Simulation summary

GeSb2S4 (I-4m2) by DFT (PBEsol) => formation energy from the elements -0.2 eV per atom